First-principles data

NaHg (space group Fd$\bar{3}$m) by r²SCAN, for the best-conducting or the mean polarisation (remark: above a zero of ε1 at 1.72 eV that is too damped to count) => energy of the lowest plasmon for the best-conducting or the mean polarisation 6.82 eV
LiGaAl (space group Cmmm), wavelength: 250, thickness: 10 by PBEsol, for the best-conducting or the mean polarisation => energy of the lowest plasmon for the best-conducting or the mean polarisation 13.61 eV
Na2Li3Hg2Bi5 (space group I4mm) by r²SCAN+rVV10, for the best-conducting or the mean polarisation => energy of the lowest plasmon for the best-conducting or the mean polarisation 11.57 eV
CsNb$_{3}$S$_{6}$ (space group P$\bar{3}$1m) by r²SCAN, for the best-conducting or the mean polarisation => energy of the lowest plasmon for the best-conducting or the mean polarisation 2.30 eV
RuOsO$_{2}$Br$_{4}$ (space group C2/m) by r²SCAN, for the best-conducting or the mean polarisation => energy of the lowest plasmon for the best-conducting or the mean polarisation 3.94 eV
ThSbTe (space group P4/nmm) by r²SCAN+D4, for the best-conducting or the mean polarisation => energy of the lowest plasmon for the best-conducting or the mean polarisation 16.05 eV
Y$_{5}$Ga$_{3}$ (space group C2/m) by r²SCAN, for the best-conducting or the mean polarisation (remark: above a zero of ε1 at 0.46 eV that is too damped to count) => energy of the lowest plasmon for the best-conducting or the mean polarisation 13.23 eV
full-Heusler LuNi$_{2}$Sn by r²SCAN+rVV10, for the best-conducting or the mean polarisation (remark: above a zero of ε1 at 1.25 eV that is too damped to count) => energy of the lowest plasmon for the best-conducting or the mean polarisation 15.00 eV